DFT results

- AgCuIn4 (space group No. 97): GGA-PBE mean density of states in a window of roughly ±0.4 eV centred on EF 0.382 states/eV per atom
- Cr3P (space group No. 82), substitutional Co impurity at the Cr site (CoCr) (next to 12 Cr and 2 P), Co doping level: 4.17%: GGA-PBE mean density of states in a window of roughly ±0.4 eV centred on EF 1.008 states/eV per atom